First-principles data

crystal	symmetry	system	functional	result
Zn3Al	P63/mmc, No. 194	-	DFT-PBEsol	DOS within ~0.2 eV of EF 0.289 states/eV per atom
HfZrRuN3	P3m1	-	DFT-r2SCAN	DOS within ~0.2 eV of EF 0.343 states/eV per atom; Drude ħω_p (rms average over x, y and z) 4.726 eV; bare in-plane plasma frequency ωp,ab 4.653 eV; intraband plasma frequency ωp (E ∥ c) 4.870 eV; product of resistivity and electron mean free path, averaged over directions 12.10 10⁻¹⁶ Ω m²; ρ0λ within the basal plane 12.91 10⁻¹⁶ Ω m²
Ti2VCN2	Imm2, No. 44	-	DFT-HSE06	DOS within ~0.2 eV of EF 0.307 states/eV per atom
WMoRh2	Pmm2, No. 25	-	DFT-r2SCAN	DOS within ~0.2 eV of EF 0.732 states/eV per atom; Drude ħω_p (rms average over x, y and z) 6.704 eV; product of resistivity and electron mean free path, averaged over directions 6.827 10⁻¹⁶ Ω m²
Zr2SSeTe2	P3m1, No. 156	cell parameters taken from Mo2SSeTe2	r2SCAN+SOC	DOS within ~0.2 eV of EF 0.792 states/eV per atom
VRh3	Pm-3m, No. 221	uniaxial strain ∥ [111]: +1.5%	OFR2	DOS within ~0.2 eV of EF 0.583 states/eV per atom; mean carrier speed at the Fermi energy 4.886 10⁵ m/s; strain energy 4.572 meV atom⁻¹; axial stress under uniaxial loading (tensile positive) 7.402 GPa
WMnNiAl	F-43m	-	SCAN	DOS within ~0.2 eV of EF 0.995 states/eV per atom; mean carrier speed at the Fermi energy 2.788 10⁵ m/s
Ba2Fe2Rh2BiAs3	C2, No. 5	-	DFT-r2SCAN	DOS within ~0.2 eV of EF 0.516 states/eV per atom
Hf3ZrC2N2	P4/mmm	-	MS0	DOS within ~0.2 eV of EF 0.205 states/eV per atom
Ti2GaN	R-3m, No. 166	-	DFT-PBEsol	DOS within ~0.2 eV of EF 0.419 states/eV per atom; mean carrier speed at the Fermi energy 3.350 10⁵ m/s; Hill shear modulus 103.3 GPa; Young's modulus (Voigt–Reuss–Hill average) 257.2 GPa; C11 323.8 GPa; C12 81.31 GPa
SrYPtGa	Amm2	-	r2SCAN-L	DOS within ~0.2 eV of EF 0.751 states/eV per atom; mean carrier speed at the Fermi energy 3.125 10⁵ m/s
Y3Mg	Pm-3m, No. 221	-	DFT (LDA)	DOS within ~0.2 eV of EF 1.566 states/eV per atom; mean carrier speed at the Fermi energy 2.261 10⁵ m/s